Calculated properties

## ordered Ga0.25Al0.75P0.25Sb0.25As0.5 (space group Pm)
r2SCAN+rVV10 results
remark: doubtful: it includes the strain energy of another functional's geometry
energy of mixing from GaAl3PAs3 and GaAl3PSb3 in the Pm structure: 28.03 meV/atom